With r²SCAN molecular dynamics, we obtain for the recoil ejection of Cl from the surface of clean Al(110) + 1.1 Cl/nm² (Cl knocked outward at 0° to the surface normal, no atom higher, 1 Cl-Al bond to the substrate, 0.90 nm² supercell at 0 K) (remark: not checked against measurements; the fragment may still share charge with the slab where its flight was stopped) a residual outward Ek of escaped Cl (est., E_recoil = 4.867 eV) of 0.04 eV.
With RPBE, we obtain for a single P adatom on Ti(0001) (remark: the same calculation in r2SCAN+rVV10 missed its lab check on barriers) an Ed (hopping, easiest direction) of 0.111 eV.
Calculations on a V_As-Mg_Ga pair in gallium arsenide GaAs (charge +1, spin 1/2, about C3v symmetry, nucleus: As with 4 Ga at 2.45 to 2.46 Å, 6.03 Å from the atom with the most spin, mean of 6 alike) with DD-PBE0 on HSE06 geometries (remark: this charge is never the stable one; not fully relaxed) yield a CQ(⁷⁵As) of 10.5 MHz and a N↑ − N↓ in the atom's Voronoi cell of 0.004 electrons.
Calculations on the Co_Al defect in sapphire (Al₂O₃) (charge -2, spin 1, about C3 symmetry, nucleus: Al with 6 O at 1.90 to 1.93 Å, 2.6 Å from the atom with the most spin) with hybrid DFT (HSE06) (remark: the isotropic part lacks core polarization) yield an a_iso(²⁷Al) of -1.22 MHz and a ²⁷Al dipolar hyperfine coupling b (A∥ = a_iso + 2b) of 0.99 MHz.